Simulation summary

[r²SCAN shifted to the HSE06 gap] O3-type NaCrS2: calculated onset above band gap = 0.50 eV, onset of direct absorption at 10 per μm = 2.97 eV, direct absorption at 589 nm = 0.00 per μm, efficiency of an ideal solar cell 0.5 μm thick by direct absorption = 5.1 %
[r²SCAN+rVV10 shifted to the HSE06 gap] CsAuPSe2S in C2/m: calculated onset above band gap = 0.32 eV, onset of direct absorption at 10 per μm = 3.38 eV, direct absorption at 589 nm = 0.13 per μm, efficiency of an ideal solar cell 0.5 μm thick by direct absorption = 13.6 %
[r²SCAN+rVV10 shifted to the HSE06 gap] monoclinic RbTeSe in C2: calculated onset above band gap = 0.06 eV, onset of direct absorption at 10 per μm = 1.87 eV, direct absorption at 589 nm = 18 per μm, efficiency of an ideal solar cell 0.5 μm thick by direct absorption = 30.5 %
[r²SCAN+rVV10 shifted to the HSE06 gap] orthorhombic thallium lead gallium sulfide TlPbGaS3 in Cmcm: calculated onset above band gap = 0.40 eV, onset of direct absorption at 10 per μm = 2.45 eV, direct absorption at 589 nm = 2.0 per μm, efficiency of an ideal solar cell 0.5 μm thick by direct absorption = 18.1 %